DFT results

(010)-oriented Y2CuS surface (Cmcm)
functional: the study of a molecule's splitting in DFT (r²SCAN, on a path from the gas that only a learned potential relaxed)
remark: on the Y side of (010)
ΔE‡_diss from H2(g) (r²SCAN): 0 eV

Ba4PtSn11O16 (Pm), (101) surface
functional: r2SCAN
surface energy γ: 0.40 J m-2

Th2Se5 (Pbcn), thorium-site vanadium
functional: r²SCAN, against HSE06's band edges
distance of the deepest charge transition level from the closer band edge: 0.30 eV

NaYOsH6 (F-43m)
functional: r2SCAN
V/N: 9.7 Å^3/atom

ZnBe2Se3 (Cc)
functional: G0W0 from r²SCAN (with r²SCAN's spin-orbit coupling added)
calculated lowest direct energy gap at the G0W0 level including spin–orbit interaction: 4.40 eV
calculated ΔEg (direct minus fundamental, SOC-corrected G0W0): 0.38 eV

In24V7PO56 (Fmm2)
functional: HSE06
calculated band gap: 2.80 eV

(10-10)-oriented Er3CuSiS7 surface (P63), atoms: as cut
functional: r²SCAN+rVV10
remark: 4f levels left out
semilocal ionization energy: 5.59 eV
CBM depth below vacuum (semi-local functional): 3.46 eV

C5H4O2N4 (P-1), Co on N's site
functional: the study of a defect (r²SCAN+rVV10, against HSE06's band edges)
E_f(defect) at EF = (EV + EC)/2 for the most favorable chemical potentials: 2.24 eV